{"compound": "titanium iridium silicide (Ti3IrSi4)", "space_group": "Pm", "system": "Ge_{Si} defect (site 2 of 4), dopant: Ge, 12.5%", "method": "PBEsol", "remark": "doubtful: the average over energy may be far from the value at the Fermi level itself, and can even change the other way", "mean density of states in a window of roughly ±0.4 eV centred on E_F [states/eV per atom]": 0.562}
{"compound": "Sn2GeSi", "space_group": "P3m1", "system": "Sb_{Si} defect (next to 4 Sn), site fraction 1/8", "method": "LDA", "mean density of states in a window of roughly ±0.4 eV centred on E_F [states/eV per atom]": 0.180}
{"compound": "Co2Ni2Al3In intermetallic", "space_group": "I4mm", "method": "revPBE", "mean density of states in a window of roughly ±0.4 eV centred on E_F [states/eV per atom]": 0.552}
{"compound": "lanthanum iron phosphide (LaFe4P12)", "space_group": "Im-3", "system": "Se_{P} defect, site fraction 1/24", "method": "r2SCAN", "remark": "doubtful", "mean density of states in a window of roughly ±0.4 eV centred on E_F [states/eV per atom]": 0.170}